Computed values

According to HSE06, a P–H defect pair (P_{Si}–H_{i}) in Si2N2O (Cmc2_1) (charge +1, spin 1/2, about C1 symmetry, nucleus: Si with 1 O at 1.61 Å and 3 N at 1.71 to 1.78 Å, 2.88 Å from the atom with the most spin) (remark: this charge is never the stable one; the isotropic part lacks core polarization) has a ²⁹Si A-tensor principal component of least magnitude of -0.88 MHz, a middle principal silicon-29 HFC value by magnitude of -0.95 MHz and a ²⁹Si A-tensor eigenvalue of greatest magnitude of -2.46 MHz.

At the B2GP-PLYP-D3(BJ)//ωB97X-D3(BJ) level, Cl atom loss from gaseous CuHCl to form CuH (remark: not checked against measurements; the double hybrid and the other functionals disagree) shows a D_0 of 1.89 eV.

According to rev-vdW-DF2//r2SCAN+rVV10, the reaction RuO4 → RuO4 (which only trades O with the surface, and is left with no bond to it) on amorphous MoO3 with 4.1 OH per nm² (a model of molybdenum's native oxide) (1.46 nm² cell) (remark: not checked against measurements; a product has no bond to the surface, and might desorb; one patch of a glass that a learned potential made) has a ΔE, separated reactants → adsorbed products of -0.35 eV.

According to r2SCAN+rVV10, H2O adsorbed on fluorinated bixbyite Y2O3(111), with 9.3 F per nm² (coverage 0.52 per nm², intact) (remark: one of several forms of this termination) has a q_ads (Bader, net) of 0.01 e and a vacuum level shift upon adsorption of 0.00 eV.

According to r2SCAN+rVV10, the reaction Ru(C6H6)(chd) → Ru(C6H6)* + chd (Ru(C6H6)(chd) = (benzene)(1,3-cyclohexadiene)ruthenium) on amorphous TiO2 with 4.1×10¹⁴ OH/cm² (supercell area of 1.46 nm²) (remark: this method missed its lab check on barriers; a higher saddle may lie on the way; a lower path may exist; its electronic state is in doubt; one patch of a glass that a learned potential made) has an activation barrier from the adsorbed state of 1.14 eV and an ETS − E(separated reactants) of 0.02 eV.

According to rev-vdW-DF2//r2SCAN+rVV10, the reaction O-H* + MoCl5 → O-MoCl4* + HCl at a full inhibitor layer of butyltrihydroxysilane (bound by Si(nBu)(OH)3 + H* → SiC4H11O2* + H2O; 2.8 per nm²) on amorphous SiO2 with 4.1×10¹⁴ OH/cm² (supercell area of 1.45 nm²) (remark: not checked against measurements; one patch of a glass that a learned potential made; the slab has a lower form) has an ETS − E(separated reactants) of 0.77 eV, an activation barrier from the adsorbed state of 1.69 eV, a ΔETS, inhibited minus uninhibited surface, each at its best site of 1.08 eV, a ΔE, separated reactants → adsorbed products of 0.47 eV and a reaction energy from the separated reactants to the separated products of 0.27 eV.

At the ωB97M-V//PBE0-D3(BJ) level, the gas-phase reaction Ta(CH3)3Cl2 → Ta(CH3)3Cl + Cl (remark: not checked against measurements) shows a ΔH_298K of reaction of 417.9 kJ mol⁻¹.

At the RPBE//r2SCAN+rVV10 level, the reaction SiH4(g) → SiH3* + H* (dissociative adsorption) at the two atoms of one dimer (bare Ge and bare Ge) on clean (2×1)-reconstructed Ge0.875Sn0.125(001) under −1.9% epitaxial strain, matched to Ge (surface supercell of 2.56 nm²) (remark: not checked against measurements; one random arrangement of the alloy) shows a binding energy before reaction (negative if bound) of 0.18 eV and an energy of reaction, from isolated reactants to product of -0.80 eV.

At the r²SCAN level, a Ga atom (bonded to 4 O at 1.84 to 1.89 Å) (the lower in coupling of 2 such) in a-InGaZnO (In:Ga:Zn = 1:4:1) (quenched sample no. 2, free of defects) (remark: such values missed their lab check; a learned potential made the glass) shows a ⁷¹Ga C_Q of -17.6 MHz and a quadrupolar asymmetry of 0.84.

At the RPBE + transition-state theory with r2SCAN vibrations level, Al3Nb (I4/mmm) (TiAl3-type (D0_22), 0.2 at.% Al-rich) (remark: the same calculation in r2SCAN missed its lab check on diffusion in compounds; leaves out a mechanism that could be faster; a lower path may exist) shows a local Arrhenius slope −kB ∂ln D/∂(1/T) at 300 °C for net-transport, non-tracer D of whole formula units within the basal plane of 4.18 eV, a base-10 logarithm of the in-plane (basal) formula-unit diffusion coefficient for net, non-tracer transport, in cm²/s, at 100 °C of -57.6, a base-10 logarithm of the in-plane (basal) formula-unit diffusion coefficient for net, non-tracer transport, in cm²/s, at 300 °C of -38.0 and a base-10 logarithm of the in-plane (basal) formula-unit diffusion coefficient for net, non-tracer transport, in cm²/s, at 400 °C of -32.5.

At the unimolecular rate theory on ωB97M-V//PBE0-D3(BJ) level, gaseous PtF6 (10 Pa in a N2 background of 100 Pa) (remark: this method missed its lab check on main-group rates; spin-orbit coupling is treated only roughly) shows an upper-limit log10 k_tot (k_tot in s⁻¹), single-step unimolecular dissociation, all channels, 100 °C of -7.7, an upper-limit log10 k_tot (k_tot in s⁻¹), single-step unimolecular dissociation, all channels, 200 °C of -3.0, an upper-limit log10 k_tot (k_tot in s⁻¹), single-step unimolecular dissociation, all channels, 300 °C of -0.1, an upper-limit log10 k_tot (k_tot in s⁻¹), single-step unimolecular dissociation, all channels, 400 °C of 1.7 and a lower-limit temperature for total one-step unimolecular decomposition at 0.01 s⁻¹ of 230 °C.

At the HSE06 (partly with r2SCAN force constants) + T-matrix and Boltzmann transport level, an O-on-C substitution (O_{C}) in 4H-SiC (polytype 4H, site C_h, q = +1, unpaired electrons: 1, N_def = 1E20 cm^-3, carrier scattering excluded, direction-averaged) (remark: the same calculation in r2SCAN missed its lab check on dopants that give free carriers; leaves out scattering by the defect's spin or reorientation; from a small supercell, whose images affect the defect strongly) shows a lattice thermal conductivity at 300 K with defect scattering from the mass difference only of 467 W m-1 K-1.

According to r²SCAN, Ni segregant at the Ti-terminated Ru(0001)/TiN(111) coincidence interface (interfacial solute density of one atom per 1.01 nm², 16:13 surface cells in coincidence at 13.9°, TiN side strained by 0.3% and 0.3%) (remark: this method missed its lab check; an idealized interface, with no sites tried inside the TiN; the conductor would break within itself first) has a Rice-Wang strengthening energy per solute atom (positive = strengthening, negative = embrittling), solute remaining on the TiN surface of 0.37 eV and a change in ideal work of separation per unit area on solute segregation, solute remaining on the TiN surface of 0.06 J/m2.

At the rev-vdW-DF2//r2SCAN+rVV10 level, the reaction AlCl3(PMe3)* + 3 H* (on O) → Al vacancy holding 3 H + AlCl3(PMe3)(g) at a top Al atom (originally bonded to 3 O) on bare amorphous Al2O3 (1.11 nm² cell) (remark: not checked against measurements; a state may be metastable; one patch of a glass that a learned potential made) shows a desorption energy (E_des) of the etch product of 2.13 eV.

According to r2SCAN + SOC, Zr3Rh5 (Cmcm) (r²SCAN geometry, b < c < a setting) has a ballistic conductance per unit area across the (111) plane of 0.293 ×10¹⁵ S/m².

According to r2SCAN-D4//ωB97X-D3(BJ), gaseous PF4 (name: phosphorus tetrafluoride) (remark: not checked against measurements) has a vertical IE of 10.69 eV, an IP_ad of 7.74 eV, an electron affinity at the fixed neutral geometry of 1.28 eV, an EA_ad of 2.76 eV and a vertical detachment energy of the anion of 3.94 eV.

At the ωB97M-V//ωB97X-D3(BJ) level, the gas-phase fragmentation [ScHCl2]⁺ (rearranged structure) → H⁺ + ScCl2 (remark: not checked against measurements; unsure, as CCSD(T) disagrees) shows a reaction energy for dissociation at 0 K of 7.30 eV.

According to HSE06 on r2SCAN geometries, Ge (Fd-3m) (under a constant hydrostatic pressure of 4 GPa, in shear on (111) along [11-2], other stresses relaxed, stress and strain counted from the hydrostatic state) (remark: on a coarse k-mesh that may miss the band edges) has a band-gap energy at the highest point of the r2SCAN stress–strain curve of 0.00 eV.

At the DLPNO-CCSD(T)/CBS//B3LYP-D4 plus ωB97M-V/SMD solvation level, the wet-etch reaction in which aqueous OH⁻ cleaves the Si-N bond of SiH2(NH2)-NHSiH3 (a molecular model of polysilazane or H-rich nitride) (3 additional explicit water molecules, 1 M etchant, associative mechanism) (remark: this method missed its lab check) shows a reactant-complex free energy at 25 °C, referenced to the free reactants of 34.9 kJ mol⁻¹, a Gibbs free energy difference ΔG at 25 °C of transition state 1 (Si-O formation accompanied by H transfer) with respect to the sum of the isolated reactants of 56.3 kJ mol⁻¹, a G_rel of the intermediate (adduct, 25 °C, separated reactants as reference) of 12.4 kJ mol⁻¹, a ΔG(TS2, Si–N cleavage + 2 H transfers) vs. separated reactants at 25 °C of 50.8 kJ mol⁻¹ and a ΔG of the product complex vs. separated reactants (25 °C) of -28.2 kJ mol⁻¹.

At the RPBE on rescaled r2SCAN geometries level, the V_Ru–N complex in Ru2Al3 (I4/mmm) (remark: not checked against measurements) shows a log₁₀ cv for 50% N trapping at 100 °C (cv in vacancies per host atom) of -15.7, a log₁₀ cv for 50% N trapping at 400 °C (cv in vacancies per host atom) of -8.9 and a log₁₀ cv for 50% N trapping at 800 °C (cv in vacancies per host atom) of -5.8.

According to r2SCAN+rVV10, an F atom (bonded to Si of the surface) of reacted BF3 (split into BF2 (on Si) and F (on Si)) on bare (010) surface of NiSi (space group Pnma, b < a and b < c) (surface coverage 0.89 nm⁻²) (remark: the thin slab distorts; the surface is metastable, as it has a lower form; other products may be lower) has a F–Si bond length to the surface of 1.61 angstrom and a vertical position with respect to the top non-H surface atom prior to adsorption of 1.6 angstrom.

At the r²SCAN level, H in an interstitial position (H_{i}) in HfC (Fm-3m) (H at its preferred site, with 1 C in its coordination shell) shows a d_min(H-C) of 1.14 angstrom and a distance from H to the nearest ideal C lattice site of 1.08 angstrom.

At the TASK on r2SCAN geometries level, bulk InP (F-43m) in which 3.7% of the indium sites are occupied by cadmium (impurity density 7.3×10²⁰ cm⁻³) (periodically repeated neutral impurity, at the pure host's r2SCAN+rVV10 lattice constants, SOC not included) (remark: the same calculation in HSE06 missed its lab check) shows an energy upshift ΔE of the fundamental absorption edge of 0.319 eV, a free-hole optical mass m_opt of 0.512 m_0 and a bare free-carrier plasmon energy of 1.40 eV.

At the r²SCAN level, a free-standing 0.59 nm thick (101) film of MoSi2 (I4/mmm) (6 atomic layers, both faces Si-terminated and cut 0.99 Å above the next Mo layer, with 7.4 Cl atoms/nm² adsorbed in an ordered layer on the top face, 300 K, current along [1-1-1]) (remark: not checked against measurements; the adsorbed atoms are so close that they probably repel and overlap) shows a G_ball/W of 2.71 G₀/nm, a ballistic conductance per unit area of 0.355 ×10¹⁵ S/m², a per-area ballistic conductance ratio (G/A)/(G/A)_bulk of 2.62, an electrical conductivity normalized to the bulk value for the same constant relaxation time of 1.62 and a ballistic conductance ratio G/G_clean (same crystallographic direction) of 0.586.

At the PBEsol level, (20-21)[1-210] symmetric tilt grain boundary in hcp Zr (remark: the same calculation in r2SCAN missed its lab check) shows an EGB of 0.308 J/m2.

At the r2SCAN+rVV10 level, rutile TiO2 with 1 Al for Ti and 1 Sb for Ti in 8 formula units (lowest arrangement found, stress-free, space group Imm2) (remark: not checked against measurements) shows a Δr_max(O) from the ideal site of 0.06 angstrom.

At the PBE0-D3(BJ)//ωB97X-D3(BJ) level, the gas-phase dissociative electron attachment e⁻ + GaF3(PMe3) → GaF2(PMe3)⁻ (as loosely held pieces) + F (remark: not checked against measurements) shows a thermochemical onset at 0 K of 3.56 eV.

According to r2SCAN+rVV10, the reaction H* + H* → H2(g) (recombinative desorption) at the two atoms of one dimer (Si-H and Sn-H) on (001)-(2×1) surface of Si, clean away from the reaction site (surface supercell of 2.36 nm²) (remark: this method missed its lab check on barriers; the surface rearranged as it relaxed) has an activation energy of 1.59 eV and an Ea,rev (from adsorbed products) of 0.38 eV.

At the harmonic transition-state theory on optB88-vdW//rev-vdW-DF2 level, the reaction O2* → 2 O* on Ru(0001) precovered with 1.3 chd per nm² (1.59 nm² cell, chd: 1,3-cyclohexadiene) (remark: the same calculation in rev-vdW-DF2 missed its lab check on clean surfaces' barriers; the search may have missed a lower arrangement of the layer; any barrier to entering the layer is left out; the saddle is mainly another motion than the bond's breaking) shows a log10 of the reactive sticking coefficient at 300 °C, neglecting site blocking by the layer of 0.0.

According to RPBE, GaAs (F-43m) (in tension along [110], other stresses relaxed) has a σ_true (tension, ε = 15%) of 9.34 GPa, a σ_true (tension, ε = 17.5%) of 10.0 GPa, a σ_true (tension, ε = 20%) of 10.5 GPa, a σ_true (tension, ε = 22.5%) of 10.7 GPa, a σ_true (tension, ε = 25%) of 10.9 GPa and a σ_true (tension, ε = 27.5%) of 10.8 GPa.

According to PBE0-D3(BJ)//ωB97X-D3(BJ), the gas-phase dissociation Ag(MeCp) → Ag + MeCp (remark: not checked against measurements) has a D_0 of 1.33 eV.

According to LAK + defect scattering theory, Cl in an interstitial position (Cl_{i}) in Pd2Al3 (P-3m1) (remark: not checked against measurements; a host atom left its site as it relaxed) has a Δρ0,avg/c in the dilute limit of 32.1 μΩ cm per at.%.